DFT results

- TiPtSe<sub>2</sub>Te<sub>2</sub> [P3m1], 2D sheet, 1 layer: r²SCAN+SOC (remark: doubtful) work function Φ 5.1 eV
- ThIrCd [P-62m]: r2SCAN a 7.569 angstrom, c 4.056 angstrom, density ρ 13.29 g/cm³, mean NN distance 2.890 angstrom, mean Th–neighbor distance (11 nearest neighbors) 3.223 angstrom
- NbMoAs<sub>2</sub> [Imm2], (1 0 0) surface plane, 8.3 Å film: LDA surface energy σ 2.3 J m⁻²
- LiGeSi [R3m], (11-20) surface, 9.7 Å film: PBE D(E) averaged from about 0.2 eV below to about 0.2 eV above E<sub>F</sub> 0.298 states/eV per atom
- triclinic Y2InGaAl2N6 [P1, No. 1], substitutional titanium impurity at the yttrium site (TiY) (site 1 of 2), dopant: Ti, 16.7%: PBE a 5.326 angstrom, lattice parameter b 5.941 angstrom, c 5.940 angstrom, mean distance between the dopant and its 4 nearest neighbours 1.994 angstrom, lattice volume change on a per-atom basis -1.654 %
- MoRe [R-3m], (10-10) surface plane, 4.0 Å film: PBEsol D(E) averaged from about 0.2 eV below to about 0.2 eV above E<sub>F</sub> 1.258 states/eV per atom
- GeSi<sub>2</sub> [P3m1], neutral silicon vacancy (V<sub>Si</sub>) (next to 1 Ge and 3 Si), 24-atom cell, Ge-rich: r2SCAN (remark: doubtful: it includes the strain energy of another functional's geometry) formation enthalpy 3.4 eV
- Au<sub>2</sub>O<sub>3</sub> [Fdd2], (0 1 0) surface plane, 12.8 Å film: HSE06@PBE electron affinity χ 6.2 eV
- PtZnGa<sub>2</sub>Al<sub>2</sub> [R3m], neutral platinum-on-gallium antisite (Pt<sub>Ga</sub>) (4-fold site), 24-atom cell: PW91 D(E) averaged from about 0.4 eV below to about 0.4 eV above E<sub>F</sub> 0.357 states/eV per atom
- FeNiB<sub>2</sub> [Pmn2<sub>1</sub>], (0 1 0) surface plane, 15.6 Å film: PBEsol (remark: doubtful) D(E) averaged from about 0.2 eV below to about 0.2 eV above E<sub>F</sub> 0.643 states/eV per atom
- Cd<sub>2</sub>SSe [P4/mmm], sulfur-site chlorine (Cl<sub>S</sub>), 1 in 8: r²SCAN+SOC (remark: doubtful: it includes the strain energy of another functional's geometry) substitutional energy -0.7 eV
- HfZrSi<sub>2</sub> [Pmc2<sub>1</sub>], (0 1 0) surface plane, 10.5 Å film: PBEsol mean NN distance 2.552 angstrom, height difference between the highest and lowest nuclei in the film 9.433 angstrom, shortest interatomic distance 2.406 angstrom
- β-SiC: PBEsol bulk elastic modulus 218 GPa; vs experiment: bulk modulus 227 GPa (3C, Raman)
- cubic Ag<sub>2</sub>O, (1 1 1) surface plane, 5.6 Å film: PBE calculated energy gap 0.7 eV; vs experiment: bulk Ag2O (Pn-3m): band gap 1.4 eV (direct, approximate)
- CoNiSi<sub>2</sub>As<sub>2</sub> [R3m], neutral silicon vacancy (V<sub>Si</sub>) (next to 6 As, 3 Co and 1 Ni), 24-atom cell, from the pure elements: PET-MAD-S 1.6 (machine-learned potential) formation enthalpy -0.8 eV
- VGaO<sub>3</sub> [R-3]: vdW-DF2 (remark: doubtful) D(E) averaged from about 0.4 eV below to about 0.4 eV above E<sub>F</sub> 0.394 states/eV per atom, spin polarisation near the Fermi level 99.57 %
- HfZrTi6O16 [Pmmm]: TPSS ΔH<sub>f</sub> -3.1 eV/atom
- LaYAl4 [F-43m], Zr substituting for La, 1 in 4: LDA (remark: doubtful: it includes the strain energy of another functional's geometry) substitutional energy 0.1 eV
- rutile VO2 [P42/mnm], (001) surface, 4.3 Å film: LDA work function Φ 5.3 eV; vs experiment: VO2 (P21/c): work function 4.81 eV
- Sr6SnPbO2 [Fm-3m]: PBE+D3(BJ) largest normal-mode wavenumber at the simulation cell's Brillouin-zone center 331.3 cm^-1, mixing energy relative to Sr<sub>3</sub>PbO and Sr<sub>3</sub>SnO in the Pm-3m structure 0.267 meV per atom
- TaRuCo<sub>2</sub> [P4/mmm], neutral ruthenium-on-tantalum antisite (Ru<sub>Ta</sub>), 32-atom cell: PBEsol D(E) averaged from about 0.4 eV below to about 0.4 eV above E<sub>F</sub> 1.087 states/eV per atom
- CuAu-ordered InGaSb<sub>2</sub>, neutral antimony-on-gallium antisite (Sb<sub>Ga</sub>), 32-atom cell, from the pure elements: SevenNet-0 (machine-learned potential) formation enthalpy 0.7 eV
- TiHfCN [R3m], neutral hafnium vacancy (V<sub>Hf</sub>), 28-atom cell: PBE D(E) averaged from about 0.4 eV below to about 0.4 eV above E<sub>F</sub> 0.202 states/eV per atom
- AuCuSn<sub>2</sub> [P-3m1], (10-10) surface plane, 7.3 Å film: PBE (remark: doubtful: it includes the strain energy of another functional's geometry) surface energy σ 0.7 J m⁻²
- La2Au3Sb [Pmm2], neutral Au vacancy (next to 1 Au and 2 Sb), under +1% of biaxial strain in the (001) plane (on the ordered crystal's own axes), 24-atom cell, from the pure elements: WC (remark: doubtful: it includes the strain energy of another functional's geometry) formation enthalpy 1.3 eV
- InGaSSe [R3m]: PET-OMat-S+D3(BJ) (machine-learned potential) Voigt–Reuss–Hill shear modulus 16.65 GPa, Young's modulus (Voigt–Reuss–Hill average) 41.99 GPa, single-crystal elastic constant C11 81.71 GPa, single-crystal elastic constant C12 22.57 GPa, single-crystal elastic constant C13 10.21 GPa, single-crystal elastic constant C33 37.50 GPa
- CeNiAs [P63/mmc]: PBEsol a 4.039 angstrom, c 7.868 angstrom, density ρ 8.180 g/cm³, mean NN distance 2.571 angstrom, shortest interatomic distance 2.332 angstrom
- Pt2IrNiSi4 [Pm]: r2SCAN calculated energy gap 0.0 eV
- AgCoAl [I4mm], (1 1 0) surface plane, 10.2 Å film: PBE (remark: doubtful: it includes the strain energy of another functional's geometry) surface energy σ 1.6 J m⁻²
- VWSi<sub>4</sub> [Cmmm]: PBEsol mean atomic volume 13 A^3/atom
- In<sub>2</sub>Al<sub>2</sub>P<sub>3</sub>As [Amm2], neutral arsenic-on-aluminum antisite (As<sub>Al</sub>) (next to 4 P), 32-atom cell, from the pure elements: LDA (remark: doubtful: it includes the strain energy of another functional's geometry) formation enthalpy 2.4 eV
- ZrSnS<sub>2</sub>Se<sub>2</sub> [Pm]: HSE06 calculated energy gap 0.3 eV